Simulation summary

| crystal | symmetry | method | remark | result |
|---|---|---|---|---|
| BaGa₄O₇ | Pmn2₁, #31 | DFT (r2SCAN) | - | highest lattice vibrational frequency 797 1/cm; maximum ω_LO(Γ) 797 1/cm; average phonon wavenumber 357 1/cm; T_D derived from the average phonon frequency 685 K; largest frequency gap in the phonon band structure 97 1/cm; vibrational zero-point energy 66.4 meV per atom |
| FeZr₆Cl₁₄ | Cmce, #64 | r2SCAN+rVV10 | - | highest lattice vibrational frequency 386 1/cm; maximum ω_LO(Γ) 386 1/cm; average phonon wavenumber 190 1/cm; T_D derived from the average phonon frequency 364 K; largest frequency gap in the phonon band structure 29 1/cm; vibrational zero-point energy 35.3 meV per atom |
| SnP₂O₆ | Cc, #9 | DFT (r2SCAN) | - | highest lattice vibrational frequency 1331 1/cm; maximum ω_LO(Γ) 1330 1/cm; average phonon wavenumber 494 1/cm; T_D derived from the average phonon frequency 948 K; largest frequency gap in the phonon band structure 115 1/cm; vibrational zero-point energy 91.9 meV per atom |
| CdGa₂SnAs₄ | I4̄2m, #121 | r2SCAN+rVV10 | may be too low, without LO-TO splitting | highest lattice vibrational frequency 258 1/cm |
| K₂Pt(CN)₆ | P3̄1m, #162 | DFT (r2SCAN) | - | highest lattice vibrational frequency 2279 1/cm; average phonon wavenumber 524 1/cm; T_D derived from the average phonon frequency 1006 K; largest frequency gap in the phonon band structure 1741 1/cm; vibrational zero-point energy 97.5 meV per atom; specific heat c_v at 298 K 0.641 J/g·K |
| Ag4SnF10 | I4/m | DFT (r2SCAN) | has imaginary modes; may be too low, without LO-TO splitting | highest lattice vibrational frequency 496 1/cm |
| Ca(N₂H₄)₂(BH₄)₂ | C2/m, #12 | r2SCAN+rVV10 | - | highest lattice vibrational frequency 3485 1/cm; maximum ω_LO(Γ) 3485 1/cm; average phonon wavenumber 1226 1/cm; T_D derived from the average phonon frequency 2352 K; largest frequency gap in the phonon band structure 912 1/cm; vibrational zero-point energy 228.0 meV per atom |
| AlPO₄·2H₂O | P2₁/c, #14 | DFT (r2SCAN) | - | highest lattice vibrational frequency 3560 1/cm; maximum ω_LO(Γ) 3560 1/cm; average phonon wavenumber 905 1/cm; T_D derived from the average phonon frequency 1736 K; largest frequency gap in the phonon band structure 1503 1/cm; vibrational zero-point energy 168.3 meV per atom |
| matlockite-type YOCl | - | DFT (r2SCAN) | - | highest lattice vibrational frequency 608 1/cm; maximum ω_LO(Γ) 588 1/cm; average phonon wavenumber 261 1/cm; T_D derived from the average phonon frequency 501 K; largest frequency gap in the phonon band structure 67 1/cm; vibrational zero-point energy 48.6 meV per atom |
| Ba5TeSe4 | Immm | r2SCAN+rVV10 | - | highest lattice vibrational frequency 171 1/cm; maximum ω_LO(Γ) 171 1/cm; average phonon wavenumber 94 1/cm; T_D derived from the average phonon frequency 181 K; largest frequency gap in the phonon band structure 0 1/cm; vibrational zero-point energy 17.5 meV per atom |
| Ti5Al2C3 | R-3m | DFT (r2SCAN) | - | highest lattice vibrational frequency 712 1/cm; average phonon wavenumber 374 1/cm; T_D derived from the average phonon frequency 717 K; largest frequency gap in the phonon band structure 142 1/cm; vibrational zero-point energy 69.5 meV per atom; specific heat c_v at 298 K 0.572 J/g·K |
| ordered Ga₀.₇₅Al₀.₂₅P | I4̄2m, #121 | DFT (r2SCAN) | - | highest lattice vibrational frequency 463 1/cm; maximum ω_LO(Γ) 463 1/cm; average phonon wavenumber 266 1/cm; T_D derived from the average phonon frequency 510 K; largest frequency gap in the phonon band structure 36 1/cm; vibrational zero-point energy 49.4 meV per atom |
| Ca3P2 | C2/m | r2SCAN+rVV10 | - | highest lattice vibrational frequency 366 1/cm; maximum ω_LO(Γ) 366 1/cm; average phonon wavenumber 192 1/cm; T_D derived from the average phonon frequency 369 K; largest frequency gap in the phonon band structure 0 1/cm; vibrational zero-point energy 35.8 meV per atom |
| Ba₂SrY₂Cu₂PtO₁₀ | C2/m, #12 | DFT (r2SCAN) | - | highest lattice vibrational frequency 663 1/cm; maximum ω_LO(Γ) 656 1/cm; average phonon wavenumber 293 1/cm; T_D derived from the average phonon frequency 563 K; largest frequency gap in the phonon band structure 0 1/cm; vibrational zero-point energy 54.6 meV per atom |
| CuPdO₂ | Pmna, #53 | DFT (r2SCAN) | - | highest lattice vibrational frequency 635 1/cm; maximum ω_LO(Γ) 633 1/cm; average phonon wavenumber 348 1/cm; T_D derived from the average phonon frequency 667 K; largest frequency gap in the phonon band structure 14 1/cm; vibrational zero-point energy 64.7 meV per atom |
| LiAlH4 | I41/a | r2SCAN+rVV10 | - | highest lattice vibrational frequency 1804 1/cm; average phonon wavenumber 784 1/cm; T_D derived from the average phonon frequency 1504 K; largest frequency gap in the phonon band structure 616 1/cm; vibrational zero-point energy 145.8 meV per atom; specific heat c_v at 298 K 1.90 J/g·K |